First-principles data

r²SCAN gives an In atom (bonded to 5 O and 1 H; to 5 O without the defect; 1.98 Å from the defect) at interstitial H (charge -1; as H on metal; nearest metals Zn at 1.7 Å, In at 2.0 Å, Zn at 2.5 Å, Zn at 3.2 Å and In at 3.3 Å) in amorphous indium-zinc oxide (5:1 In:Zn) (remark: not checked against measurements; a learned potential made the glass; usually not the lowest form at this charge; without the cell's charged background, about 0.2 eV higher per unit of positive charge; with the core hole its sign may differ) an initial-state In 1s core-level binding energy shift relative to the In average in the defect-free film of -0.28 eV and a ΔE_B(In 1s, initial state) with respect to the same site in the defect-free cell of -0.11 eV. r²SCAN predicts that an In atom (bonded to 6 O; 3.81 Å from the defect) at an O vacancy holding one H (charge +1; as H on metal; the missing O was bonded to 2 In and 1 Ga; nearest metals Ga at 1.9 Å, In at 2.3 Å, In at 2.6 Å, In at 3.2 Å and In at 3.4 Å) in amorphous In-Ga oxide (In:Ga = 2:1) (remark: not checked against measurements; a learned potential made the glass; without the cell's charged background, about 0.2 eV higher per unit of positive charge; with the core hole its sign may differ) has an initial-state In 1s core-level binding energy shift relative to the In average in the defect-free film of -0.12 eV and a ΔE_B(In 1s, initial state) with respect to the same site in the defect-free cell of 0.03 eV.